Simulation summary

formula, symmetry, system, method, remark, result
CdMg2O5Zn2, "I-4m2, no. 119", "cadmium-site lithium, 1-in-5 replacement", PET-OMat-S+D3(BJ) (machine-learned potential), -, substitutional energy -0.8 eV
Mo3Ta4W2, "P-3m1, no. 164", "(10-10) facet, film 11.7 angstroms in thickness", HSE, -, work function 4.1 eV
Y3Cu2Al, P4/mmm, "neutral Y vacancy (14-fold site), 24-atom cell, from the pure elements", DFT-LDA, doubtful: it includes the strain energy of another functional's geometry, formation energy 2.2 eV
Hg2S3Se3Zn4, "P1, no. 1", "sulfur-site chlorine (site 2 of 3), 1-in-6 replacement", PET-OMAD-S (machine-learned potential), -, substitutional energy 0.2 eV
KPtRbTe2, "Imm2, no. 44", -, DFT-LDA, doubtful, hole effective mass (harmonic mean over directions) 1.532 m0
NiPd2, "I4/mmm, no. 139", "(100) facet, film 4.1 angstroms in thickness", optB88-vdW, doubtful: it includes the strain energy of another functional's geometry, surface energy γ 2.0 J/m2
Ge2Sc2Se5, "Cm, no. 8", "(010) facet, film 5.5 angstroms in thickness", GGA-PBEsol, -, ionisation energy 5.0 eV
Al2SSe2, Imm2, "(100) surface, 11.4 Å film", GGA-PBEsol, -, ionisation energy 6.3 eV
MnSb2, "Pa-3, no. 205", "(001) facet, film 9.7 angstroms in thickness", HSE, -, average DOS within approximately ±0.2 eV of the Fermi level 0.395 states/eV per atom; degree of spin polarisation around E_F -13.77 %; largest single-site spin moment (m_max) 3.866 μB
AgAs2Sc, "P4/nmm, no. 129", -, PET-OMat-S (machine-learned potential), -, Hill-averaged shear modulus G_H 38.77 GPa; Hill-averaged Young's modulus 101.0 GPa; C11 142.5 GPa; C12 84.21 GPa; C13 56.37 GPa; C33 105.7 GPa
Cs3H3KNa2P3, "R3, no. 146", -, PET-MAD-S 1.6+D3(BJ) (machine-learned potential), -, bulk modulus K 16 GPa
Ag2BaSrZn2, "P-3m1, no. 164", "(11-20) facet, film 9.2 angstroms in thickness", r2SCAN+SOC, doubtful: it includes the strain energy of another functional's geometry, surface energy γ 0.7 J/m2
MgMo2Si2, "P4/mbm, no. 127", "(100) facet, film 6.6 angstroms in thickness", TM, doubtful: it includes the strain energy of another functional's geometry, surface energy γ 2.8 J/m2
MoNbSe3Te, "Pmn2_1, no. 31", "ultrathin sheet, thickness 1 layer", rVV10, -, average DOS within approximately ±0.2 eV of the Fermi level 0.914 states/eV per atom
Pd4Sb4Sr3, "Immm, no. 71", "neutral palladium self-interstitial, 33-atom host supercell, chemical potentials taken from the elemental phases", MACE-MPA-0 (machine-learned potential), -, formation energy -0.1 eV
Cu2PdSn2, "P-6m2, no. 187", "(11-20) facet, film 8.8 angstroms in thickness", HSE, -, calculated energy band gap 0.0 eV